Calculated properties

| crystal | symmetry | functional | remark | result |
|---|---|---|---|---|
| tetragonal Al3P2As | #119 | HSE06@PBE | - | calculated band gap 2.17 eV |
| cubic ScIrSn | #216 | LDA | - | density of states N(E) averaged over approximately EF ± 0.2 eV 1.155 states/eV per atom; ⟨vF⟩ 3.164 10⁵ m/s; arithmetic mean of the Voigt and Reuss shear moduli 38.57 GPa; VRH-averaged elastic modulus E 105.8 GPa; elastic tensor component C11 202.2 GPa; elastic tensor component C12 104.8 GPa |
| TiCu2 | P4/nmm | r2SCAN | - | atomic volume 13.3 Å³ per atom |
| monoclinic Al4TiO8 | #12 | HSEsol | - | elastic-constant Debye temperature TD 833.0 K |
| chalcopyrite copper aluminum disulfide | #122 | HSE06 | - | formation energy -0.97 eV/atom |
| MnAlSi | I4mm | HISS | - | atomic volume 11.5 Å³ per atom |
| monoclinic Si2GeGa | #8 | PET-OMAD-S (machine-learned potential) | doubtful: it relaxed to a cell whose proportions differ from the given one's by over 8%; without LO-TO splitting | highest phonon wavenumber at q = 0 (without LO–TO splitting) 403 cm-1 |
| tetragonal Cd3IrAu2 | #123 | MACE-MPA-0 (machine-learned potential) | doubtful: it relaxed to a cell whose proportions differ from the given one's by over 8% | formation energy -0.03 eV/atom |